| compound | functional | remark | log₁₀ of the per-pore translocation rate in s⁻¹ from gas at 25 °C and 1 bar | log₁₀ of the per-pore translocation rate in s⁻¹ from gas at 400 °C and 1 bar |
|---|---|---|---|---|
| N₂/porous h-BN (one molecule, free-standing monolayer, one six-atom ring removed, one H on each of the 6 pore-edge atoms) | transition-state theory on RPBE-D3(0) on r2SCAN+rVV10 geometries | not checked against measurements; rough, by a factor of ten or more; no tunnelling | -16.7 | -4.3 |